Simulation summary

r2SCAN+rVV10 predicts that La6GeAs2Te3 in No. 12 has an elastic constant (C11) of 144 GPa, an elastic constant (C12) of 20.5 GPa, an elastic constant (C13) of 26.4 GPa, an elastic constant (C22) of 111 GPa, an elastic constant (C23) of 60.9 GPa and an elastic constant (C33) of 103 GPa.
DFT (r2SCAN) gives Sr2GeO4 in No. 40 an elastic constant (C11) of 126 GPa, an elastic constant (C12) of 55.8 GPa, an elastic constant (C13) of 47.5 GPa, an elastic constant (C22) of 85.7 GPa, an elastic constant (C23) of 70.3 GPa and an elastic constant (C33) of 164 GPa.